Calculated properties

With DFT-PBEsol, we obtain for monoclinic ZnCdS2 [Cm, #8] an electron effective mass m* of 0.14 mₑ.

Calculations on a neutral O vacancy in Mg2HfO4 [I41/amd] (28-atom cell) with DFT (LDA) yield a calculated largest spacing between adjacent energy levels near the Fermi level of 2.407 eV and a calculated energy gap between occupied and unoccupied states of 1.695 eV.

Calculations on Ba substituting for La in SrLa2O4 [Fd-3m] (1 in 8) with vdW-DF2 (remark: doubtful: it includes the strain energy of another functional's geometry) yield a substitutional energy of 4.0 eV.

With DFT-r2SCAN, we obtain for tetragonal Mo3Ta2 [P4/mmm, #123] an average volume per atom of 16 Å^3/atom.